{"compound": "hydrogen interstitial defect in amorphous In-Ga-Zn oxide of metal composition In:Ga:Zn = 3:1:1", "system": "charge -1, with H bonded to In at 1.83 Å, In at 2.29 Å, and 2.57 Å from the nearest O", "method": "r2SCAN meta-GGA", "remark": "a learned potential made the glass; this method's wavenumbers just missed their lab check", "ω_max of H (harmonic) [cm-1]": 1387, "net charge on H by Bader partitioning [e]": -0.45}
{"compound": "hydrogen interstitial defect in amorphous In-Ga-Zn oxide of metal composition In:Ga:Zn = 2:2:1", "system": "charge -1, with H bonded to In at 1.78 Å, In at 2.04 Å, and 2.53 Å from the nearest O", "method": "r2SCAN meta-GGA", "remark": "a learned potential made the glass; this method's wavenumbers just missed their lab check", "ω_max of H (harmonic) [cm-1]": 1654, "net charge on H by Bader partitioning [e]": -0.43}
{"compound": "O vacancy filled by one H in amorphous In-Ga-Zn oxide, In:Ga:Zn atomic ratio 1:2:1", "system": "charge +1, with H bonded to Ga at 1.55 Å, and 2.72 Å from the nearest O", "method": "r2SCAN meta-GGA", "remark": "a learned potential made the glass; this method's wavenumbers just missed their lab check", "ω_max of H (harmonic) [cm-1]": 1969, "net charge on H by Bader partitioning [e]": -0.38}
{"compound": "single H atom trapped in an O vacancy in amorphous InGaZnO4, cooled at 270 K/ps", "system": "charge -1, with H bonded to Ga at 1.67 Å, Ga at 1.73 Å, and 2.56 Å from the nearest O", "method": "r2SCAN meta-GGA", "remark": "a learned potential made the glass; this method's wavenumbers just missed their lab check", "ω_max of H (harmonic) [cm-1]": 1791, "net charge on H by Bader partitioning [e]": -0.48}
{"compound": "O vacancy filled by one H in amorphous In-Ga-Zn oxide, In:Ga:Zn atomic ratio 2:1:2", "system": "charge +1, with H bonded to Ga at 1.60 Å, In at 2.16 Å, and 2.75 Å from the nearest O", "method": "r2SCAN meta-GGA", "remark": "a learned potential made the glass; this method's wavenumbers just missed their lab check", "ω_max of H (harmonic) [cm-1]": 1703, "net charge on H by Bader partitioning [e]": -0.44}
{"compound": "interstitial H in non-crystalline In-Zn oxide of metal ratio In:Zn = 1:2", "system": "charge -1, with H bonded to Zn at 1.57 Å, In at 1.91 Å, Zn at 2.12 Å, and 2.28 Å from the nearest O", "method": "r2SCAN meta-GGA", "remark": "a learned potential made the glass; this method's wavenumbers just missed their lab check", "ω_max of H (harmonic) [cm-1]": 1888, "net charge on H by Bader partitioning [e]": -0.42}
{"compound": "O vacancy filled by one H in amorphous In-Ga-Zn oxide, In:Ga:Zn atomic ratio 1:4:1", "system": "charge +1, with H bonded to Ga at 1.70 Å, Ga at 1.70 Å, and 2.69 Å from the nearest O", "method": "r2SCAN meta-GGA", "remark": "a learned potential made the glass; this method's wavenumbers just missed their lab check", "ω_max of H (harmonic) [cm-1]": 1658, "net charge on H by Bader partitioning [e]": -0.46}
{"compound": "O vacancy filled by one H in amorphous In-Ga-Zn oxide, In:Ga:Zn atomic ratio 2:3:1", "system": "charge +1, with H bonded to Ga at 1.69 Å, In at 1.94 Å, and 2.55 Å from the nearest O", "method": "r2SCAN meta-GGA", "remark": "a learned potential made the glass; this method's wavenumbers just missed their lab check", "ω_max of H (harmonic) [cm-1]": 1576, "net charge on H by Bader partitioning [e]": -0.46}